1. ZrTi2Ru in P4mm: HSE06 hybrid DFT lowest zone-center optical phonon frequency (negative if imaginary) 131.3 cm-1
2. smithsonite (zinc(II) carbonate): DFT (PBEsol) Hill-averaged shear modulus GH 55.32 GPa, VRH-averaged elastic modulus E 145.5 GPa, single-crystal elastic constant C11 258.1 GPa, single-crystal elastic constant C12 116.7 GPa, single-crystal elastic constant C13 82.02 GPa